Simulation summary

Formula	Symmetry	Theory	Remark	m_h* (harmonic average over directions) [m_e]
Ca2AuN	R-3m	GGA-PBEsol	doubtful: two programs disagree under PBEsol	2.071